Simulation summary

substitutional Nb at the Co site 4.1 Å below the Al/Co-terminated CoAl(110) surface | rev-vdW-DF2 | h_Nb above the clean-surface top atomic plane: -3.95 Å | displacement Δr of Nb from its nominal lattice site: 0.19 Å | Nb–Al nearest-neighbour distance: 2.59 Å | Nb–Co nearest-neighbour distance: 2.63 Å | partial charge on Nb from Bader analysis: -0.26 e | maximum relaxation distance of any host atom: 0.30 Å